{"formula": "a-InGaZnO4 slab with 6.9 surface OH per nm²", "case": "reaction HfCl4 → HfCl3* + Cl*, supercell area of 1.16 nm²", "xc": "ωB97M-V//r²SCAN+rVV10", "remark": "r2SCAN+rVV10 missed its lab check on barriers; a lower path may exist; an unconfirmed saddle; one patch of a glass that a learned potential made; other bonds change too; the slab has a lower form", "energy of the transition state with respect to the separated reactants [eV]": -1.94}
{"formula": "bare Cu2O(111)", "case": "ordered monolayer of the carboxylic acid C12H24O2 (R-COOH → RCOO* + H*, R = undecyl, H* on a surface anion), 4.84 molecules per nm², 3 per cell", "xc": "rev-vdW-DF2", "remark": "not checked against measurements; a non-stoichiometric surface may be more stable; not every molecule is bonded to the surface; protons moved, so the layer isn't quite the equation's product; includes a rearrangement of the surface", "per-molecule reaction energy ΔEr (from the uncoated surface and gaseous reactant, ΔEr < 0 favorable) [eV]": -2.10, "reaction energy per unit area relative to the uncoated surface and gas-phase molecules (negative = favorable) [eV/nm²]": -10.2}
{"formula": "the reaction CH3CCH* + O* → CH2CCH* + OH* on Mo(110)", "xc": "r²SCAN+rVV10//rev-vdW-DF2", "remark": "not checked against measurements", "surface reaction energy ΔE, each adsorbate in its own cell [eV]": 1.27}
{"formula": "ferroelectric LiNbO3", "sg": "R3c", "case": "Zn on Li's site", "xc": "DFT (r2SCAN)", "remark": "this charge state isn't settled", "Zn–O nearest-neighbour bond length for charge 0 [Å]": 2.00, "off-center displacement of Zn (charge state 0) [Å]": 0.05}
{"formula": "adsorbed NH3 on Si-terminated TaSi2(10-12)", "xc": "rev-vdW-DF2", "change in zero-point vibrational energy (ZPVE) upon adsorption [eV]": 0.12, "Bader net charge Q_ads [e]": 0.05, "work-function difference between the surface with and without the adsorbate, one adsorbate per 1.53 nm² [eV]": -0.60, "top harmonic vibrational frequency of the adsorbed species [cm-1]": 3425}
{"formula": "a-Ga-Zn-O (cation ratio Ga:Zn = 1:1)", "case": "O atom (bonded to 2 Ga and 1 Zn; 2.79 Å from the defect) at an O vacancy holding one H (charge -1; as H on metal; the missing O was bonded to 2 Ga and 2 Zn; nearest metals Ga at 1.3 Å, Zn at 1.8 Å, Zn at 2.1 Å, Zn at 3.2 Å and Zn at 3.4 Å)", "xc": "HSE06 on r²SCAN geometries", "remark": "such values missed their lab check; a learned potential made the glass; metals trap two of the electrons, and in HSE06 such forms are almost never as stable as charge +1; the sign means little, as η is near 1", "electric quadrupole coupling constant C_Q of the O-17 nucleus [MHz]": 4.87}
{"formula": "the aqueous cleavage of the Sn-O bond of Sn(OH)3-OSn(OH)3 (a cluster model of SnO2) by HF", "case": "2 further explicit waters, etchant at 1 mol/L, a path on which the metal first binds the new group", "xc": "ωB97M-V/SMD//B3LYP-D4", "remark": "this method missed its lab check; the change with temperature is unreliable; the metal has fewer neighbors than in many solids, so may react far more easily than its film; the metal may hold too few waters; ωB97M-V's barriers on metals are below measured ones; forms with a further bridge, which can be much lower, were left out", "ΔG‡ at 80 °C (maximum rise in G from the reactants or any prior minimum) [kJ/mol]": 44.0, "per-bond log10 TST rate (rate in s⁻¹) for 1 M etchant at T = 80 °C": 6.4}
{"formula": "Pd5As", "sg": "C2/m, monoclinic", "case": "r2SCAN-optimized geometry with lattice parameters a < b < c", "xc": "PBEsol + Boltzmann transport with a constant relaxation time", "remark": "the same calculation in r2SCAN missed its lab check on Hall coefficients for a constant mean free path", "direction-averaged ordinary low-field Hall coefficient RH at 295 K (negative for electrons) [×10⁻¹⁰ m³/C]": -0.698}
{"formula": "the aqueous cleavage of the Si-N bond of Si(NH2)3-NHSi(NH2)3 (a cluster model of silicon nitride) by water (helped by H3PO4)", "case": "3 further explicit waters, etchant at 1 mol/L, associative path", "xc": "PBE0-D3(BJ)/SMD//B3LYP-D4", "remark": "this method missed its lab check; probably overstates the barrier, as another protonated group would leave first; ωB97M-V's Si-N barriers are far below those from measured etch rates", "ΔG‡ at 25 °C (maximum rise in G from the reactants or any prior on- or off-path minimum) [kJ/mol]": 44.5, "per-bond log10 TST rate (rate in s⁻¹) for 1 M etchant at T = 25 °C": 5.0}
{"formula": "C40 NbSi2(0001) / 7 atomic planes of Ta-terminated rock-salt TaN(111) / C40 NbSi2(0001) junction", "case": "stack listed bottom to top, 3:7:3 surface unit cells, maximum strain 0.6%, twist between close-packed rows of successive crystals 17° then 17°", "xc": "LAK + Landauer transport", "remark": "the same calculation in r2SCAN missed its lab check on sharp joins of pure metals; an idealized interface", "specific resistance (resistance × area) [fΩ m²]": 4.60, "mean electron reflectance [%]": 61.2, "areal Landauer conductance [×10¹⁵ S/m²]": 0.1331}
{"formula": "a-InGaZnO (In:Ga:Zn = 3:1:2)", "case": "In atom (bonded to 5 O; 3.12 Å from the defect) at interstitial H (charge +1; as a hydroxyl; nearest metals In at 2.6 Å, In at 2.6 Å, In at 2.7 Å, In at 3.1 Å and In at 3.3 Å)", "xc": "DFT (r2SCAN)", "remark": "such values missed their lab check, which had only other elements; a learned potential made the glass", "C_Q (e²qQ/h) of ¹¹⁵In [MHz]": -365, "asymmetry ηQ of the quadrupole coupling tensor": 0.40}
{"formula": "a-InGaZnO (In:Ga:Zn = 4:2:3)", "case": "Ga atom (bonded to 5 O at 1.89 to 2.10 Å), defect-free, melt-quenched sample 5", "xc": "r²SCAN with semicore states", "remark": "such values missed their lab check; a learned potential made the glass; the sign means little, as η is near 1", "⁷¹Ga QCC (C_Q) [MHz]": 9.8}
{"formula": "gaseous SnH3(SiMe3)", "case": "name: trihydrido(trimethylsilyl)tin", "xc": "ωB97M-V//ωB97X-D3(BJ)", "remark": "the ion is at best metastable", "Sn 5p character of the excess-electron orbital in the relaxed anion [%]": 26, "H 1s character of the excess-electron orbital in the relaxed anion [%]": 21, "Si 3p character of the excess-electron orbital in the relaxed anion [%]": 18, "Sn 5s character of the excess-electron orbital in the relaxed anion [%]": 12, "Si 3s character of the excess-electron orbital in the relaxed anion [%]": 10, "proportion of the additional electron's orbital in the relaxed negative ion not described by the free atoms' occupied shells [%]": 7}
{"formula": "the reaction SiH3SiHSiH3* → SiH3SiH* + SiH3* on Si-terminated IrSi(011) (axes b < a < c)", "xc": "rev-vdW-DF2", "remark": "not checked against measurements; an adsorbate has partly split", "surface reaction energy ΔE, each adsorbate in its own cell [eV]": -0.75}
{"formula": "4H-SiC", "sg": "P63mc", "case": "Al on Si's site next to interstitial O, 4H polytype, charge 0, spin 1/2, on the quasi-cubic site of Si, about Cs symmetry, nucleus: Si with 4 C at 1.82 to 1.88 Å, 1.82 Å from the atom with the most spin, mean of 2 alike", "xc": "DD-PBE0 on HSE06 geometries", "remark": "the isotropic part lacks core polarization", "Si-29 contact hyperfine constant [MHz]": 28.6, "²⁹Si dipolar hyperfine coupling T (A∥ = a_iso + 2T) [MHz]": 0.77}
{"formula": "the gas-phase reaction MoI4 → MoI3 + I", "xc": "ωB97M(2)//PBE0-D3(BJ)", "remark": "not checked against measurements", "reaction enthalpy at 298 K [kJ/mol]": 232.5}
{"formula": "a 5-atom Co cluster on Ru(0001)", "case": "lowest form found, unreacted with the surface", "xc": "r²SCAN+rVV10", "remark": "this method missed its lab check", "energy gain per atom on clustering of isolated adatoms (positive if clustering is favorable) [eV]": 0.39, "average binding energy per atom of the supported cluster, free-atom reference (positive = bound) [eV]": 4.41, "fragmentation energy, N → 3 + 2 atoms, both fragments adsorbed [eV]": 0.95}
{"formula": "the gas-phase dissociation AlH2(CF3) → AlH2 + CF3", "xc": "PBE0-D3(BJ)//ωB97X-D3(BJ)", "remark": "not checked against measurements", "BDE(0 K) [eV]": 3.15}
{"formula": "Ga in place of one Mo atom 1.2 Å below the Si-terminated hexagonal MoSi2(10-11) surface", "case": "Ga relaxes off the site", "xc": "rev-vdW-DF2", "height of the gallium atom over the uppermost atoms of the pristine surface [Å]": -0.16, "displacement Δr of Ga from its nominal lattice site [Å]": 1.25, "Ga–Si NN distance [Å]": 2.59, "Ga–Mo NN distance [Å]": 2.90, "Bader charge on Ga [e]": 0.22, "maximum atomic displacement d_max in the host [Å]": 0.32}
{"formula": "an N dangling bond (backed by three Ga) near the interface of Si3N4 on the polar faces of GaN", "case": "1.0 Å into the GaN from interface 2, the N face, (000-1), of GaN against Si3N4", "xc": "HISS", "remark": "one site in one model; the same calculation in HSE06 failed its lab check on Si and SiC", "energy of the 0/-1 transition level relative to the valence-band edge of GaN [eV]": 1.76}
{"formula": "AsF2⁻ formation by electron attachment to gas-phase AsF2Br with loss of a neutral bromine atom", "xc": "B2GP-PLYP-D3(BJ)//ωB97X-D3(BJ)", "remark": "not checked against measurements", "thermochemical reaction threshold ΔE(0 K) [eV]": 1.73}
{"formula": "lone rhenium atom on a free-standing one-layer 1H-MoS2 membrane with a small pore of two neighbouring missing S columns", "xc": "RPBE on r²SCAN+rVV10 geometries", "remark": "the same calculation in r2SCAN+rVV10 missed its lab check", "ΔE at the most stable site, relative to an adatom on the defect-free sheet [eV]": -3.91, "ETS for penetration vs. adatom on the pristine sheet [eV]": -1.78}
{"formula": "S substituting for Si at the coincidence interface of Pnma NiSi(010) with two sheets of graphene", "case": "substituting on the most compressed Si site, one solute atom per 1.13 nm², matched at 4:21 surface cells, rotated by 12.6°, graphene strained by 2.4% and 1%", "xc": "r²SCAN+rVV10", "remark": "not checked against measurements; an idealized interface, with no sites tried inside the graphene", "ΔE_seg from a substitutional site in bulk NiSi (negative = attractive) [eV]": -0.02}
{"formula": "gaseous InMeF(dmp)⁻", "case": "doublet, rearranged, anion of: (3-dimethylaminopropyl)fluoro(methyl)indium", "xc": "ωB97X-D3(BJ)", "remark": "the ion is at best metastable", "net Hirshfeld charge on the In atom [e]": 0.15, "net Hirshfeld charge on the F atom [e]": -0.44, "spin population (Hirshfeld) of the indium atom": 0.71, "spin population (Hirshfeld) of the fluorine atom": 0.03}